Calculated properties

Q: What does r2SCAN give for a neutral Sr-on-La antisite in SrLaPSe (R3m) (28-atom cell) (remark: doubtful)?
A: The net spin moment of the cell is 0.279 μB and the largest spin moment on one atom is 0.024 μB.

Task: estimate the RS-DDH result for a neutral Ga vacancy (next to 1 Ga and 3 P) in Ga3P2As (C2/m) (36-atom cell) (remark: doubtful: a missing or small moment may come from starting with too little spin, or none).
Answer: net spin moment of the cell 0.000 μB and largest spin moment on one atom 0.000 μB

Task: estimate the EV93 result for a Zn-for-Sn substitution in Sr₂SnO₄ (P4₂/ncm, No. 138) (sublattice concentration 1/4) (remark: doubtful: the moment doesn't fit the electron count, so bands are partly filled on this k-mesh).
Answer: net spin moment of the cell 1.784 μB and largest spin moment on one atom 0.301 μB

Q: What does r2SCAN give for neutral H in an interstitial position in NiBi₂PtO₆ (R3, No. 146) (30-site supercell)?
A: The net spin moment of the cell is 5 μB and the largest spin moment on one atom is 1.628 μB.

Task: estimate the TASK result for a neutral Ag monovacancy (site 1 of 2) in MgAg₂MnO₄ (P2/m, No. 10) (32-site supercell).
Answer: net spin moment of the cell 11 μB and largest spin moment on one atom 3.185 μB

Q: What does r2SCAN give for a C-for-N substitution (next to 1 Mg and 3 Sc) in MgSc₆SnN₈ (P4̄2m, No. 111) (sublattice concentration 1/16)?
A: The net spin moment of the cell is 1 μB and the largest spin moment on one atom is 0.555 μB.

Q: What does LDA give for neutral H in an interstitial position in ZnBi₂MnO₆ (R3, No. 146) (30-site supercell)?
A: The net spin moment of the cell is 10 μB and the largest spin moment on one atom is 3.694 μB.

Task: estimate the PBEsol result for a Sn-for-Fe substitution in epsilon-FeSi (12.5% Sn-doped).
Answer: net spin moment of the cell 1.935 μB and largest spin moment on one atom 0.438 μB

Task: estimate the r2SCAN result for Re substituting for Pt in PtS (P42/mmc) (1 in 16) (remark: doubtful: the cell's symmetry or starting geometry may have kept it from a lower structure).
Answer: net spin moment of the cell 3 μB and largest spin moment on one atom 1.797 μB

Task: estimate the PBEsol result for Sb substituting for S (site 3 of 5) in Sn4PtS10 (P-3m1) (1 in 30) (remark: doubtful: the moment doesn't fit the electron count, so bands are partly filled on this k-mesh).
Answer: net spin moment of the cell 0.750 μB and largest spin moment on one atom 0.284 μB

Task: estimate the r²SCAN+rVV10 result for a P-for-S substitution (site 2 of 2) in Ag₂In₂S₃Te (C2, No. 5) (sublattice concentration 1/12).
Answer: net spin moment of the cell 1 μB and largest spin moment on one atom 0.305 μB

Task: estimate the r²SCAN-L result for a neutral Mg monovacancy in MgCdO₂ (I4̄2d, No. 122) (32-site supercell).
Answer: net spin moment of the cell 2 μB and largest spin moment on one atom 0.394 μB

Q: What does MS1 give for a Rb-for-Sr substitution in Ba₂SrTeO₆ (R3̄, No. 148) (sublattice concentration 1/4)?
A: The net spin moment of the cell is 0.999 μB and the largest spin moment on one atom is 0.079 μB.

Q: What does HSE06 give for a neutral Zn antisite on the Ni site (site 2 of 2) in Ni₄ZnO₈ (R3̄m, No. 166) (26-site supercell) (remark: not the ground state)?
A: The net spin moment of the cell is 3.877 μB and the largest spin moment on one atom is 1.710 μB.

Q: What does r2SCAN give for a neutral Co antisite on the Ni site in Rb₂CoNi₂S₄ (Fmmm, No. 69) (36-site supercell)?
A: The net spin moment of the cell is 5 μB and the largest spin moment on one atom is 1.069 μB.

Task: estimate the LDA result for S substituting for N (5-fold site) in Ca7Mg2N6 (C2/m) (1 in 12) (remark: doubtful).
Answer: net spin moment of the cell 0.000 μB and largest spin moment on one atom 0.000 μB

Q: What does PBEsol+U give for a Sb-for-S substitution in Li₂CuAsS₄ (I4̄2m, No. 121) (sublattice concentration 1/20)?
A: The net spin moment of the cell is 0.997 μB and the largest spin moment on one atom is 0.285 μB.

Q: What does LDA give for a neutral F monovacancy in K₂PdF₄ (P4/mmm, No. 123) (28-site supercell)?
A: The net spin moment of the cell is 1 μB and the largest spin moment on one atom is 0.688 μB.

Task: estimate the WC result for a neutral Cs monovacancy in Cs₂InCl₅ (I4mm, No. 107) (32-site supercell).
Answer: net spin moment of the cell 0.997 μB and largest spin moment on one atom 0.067 μB

Q: What does PBEsol give for a Eu-for-In substitution (site 2 of 2) in InGa₂N₂As (P3m1, No. 156) (sublattice concentration 1/8) (remark: doubtful)?
A: The net spin moment of the cell is 6.457 μB and the largest spin moment on one atom is 6.292 μB.

Q: What does r2SCAN give for a neutral Ti monovacancy in TiMnRhSn (F4̄3m, No. 216) (32-site supercell) (remark: doubtful: the moment doesn't fit the electron count, so bands are partly filled on this k-mesh)?
A: The net spin moment of the cell is 21.26 μB and the largest spin moment on one atom is 3.416 μB.

Task: estimate the LDA result for a neutral Cd vacancy (next to 3 O and 1 S) in Cd2OS (P3m1) (36-atom cell) (remark: doubtful).
Answer: net spin moment of the cell 0.002 μB

Q: What does r2SCAN give for an As-for-Se substitution (next to 3 Ba, 2 Ca and 1 Sr) in Ba₂SrCaSe₄ (P2/m, No. 10) (sublattice concentration 1/24)?
A: The net spin moment of the cell is 1 μB and the largest spin moment on one atom is 0.595 μB.

Q: What does vdW-DF-cx give for a N-for-C substitution (5-fold site) in CsNaC₂ (Pbcm, No. 57) (sublattice concentration 1/16) (remark: doubtful: the moment doesn't fit the electron count, so bands are partly filled on this k-mesh)?
A: The net spin moment of the cell is 0.778 μB and the largest spin moment on one atom is 0.070 μB.